Calculated properties

hexagonal MoCr3H4 [P63/mmc] by PBEsol → crystal density 7.50 g/cm3, decomposition energy ΔEd (compound minus competing phases) 39 meV per atom, density of states at the Fermi level 0.50 per eV per atom
monoclinic Gd3O4 [C2/m] by r2SCAN+rVV10 → heat of formation -3.56 eV/atom
ScZrS2 [P63/mmc], (10-12) surface by r2SCAN+rVV10 → surface energy σ 1.57 J m-2
tetragonal Cs5InTe4 [P-42m] by r2SCAN+rVV10 → volume 53.8 A^3/atom
monoclinic Hf6Ge [P21/c] by r2SCAN → heat of formation -0.24 eV/atom
tetragonal YMnC (112) surface [P42/nnm] by r2SCAN → work function 3.21 eV
trigonal MgTi(BO3)2 [P-31c] by r2SCAN+U → heat of formation -2.95 eV/atom
orthorhombic Ca3ScAlSb4 [Pnma] by r2SCAN → heat of formation -1.00 eV/atom
rhombohedral Co3(AsO4)2 [R-3m] by r2SCAN+U → shear modulus 63 GPa, tensile modulus 166 GPa
cubic ScAuSi [F-43m] by r2SCAN, harmonic → lowest Γ-point optical phonon frequency (r2SCAN, negative if imaginary) 216 cm⁻¹, frequency of the top phonon branch at Γ at the r2SCAN level, ignoring LO-TO splitting 267 cm⁻¹, lowest wavenumber of the cell-doubling phonons calculated with r2SCAN (negative if imaginary) 68 cm⁻¹, softest unstable phonon frequency calculated with the r2SCAN functional (negative, or 0 if there is none) 0 cm⁻¹, highest lattice vibrational frequency from the r2SCAN meta-GGA 319 cm⁻¹, centre of gravity of the r²SCAN vibrational density of states 200 cm⁻¹
CaMnTc2O6 [P42/nmc] by r2SCAN+U → heat of formation -2.19 eV/atom
monoclinic Ca2Cu2O5 [C2/c] by r2SCAN → volume 13.1 A^3/atom
Cs2MnVSe4 [P4222] by r2SCAN+rVV10 (remark: the magnetic order is undecided) → total magnetic moment per atom 0.00 μ_B/atom
tetragonal Fe2OsAl [P4/nmm] by r2SCAN → crystal density 10.79 g/cm3, decomposition energy ΔEd (compound minus competing phases) 78 meV per atom, cohesive energy per atom 5.42 eV/atom, density of states at the Fermi level 0.68 per eV per atom
orthorhombic ScAlP [Cmcm] by r2SCAN+rVV10 → total magnetic moment per atom 0.00 μ_B/atom
monoclinic W2Te3 [C2/m] by r2SCAN+rVV10 → total magnetic moment per atom 0.00 μ_B/atom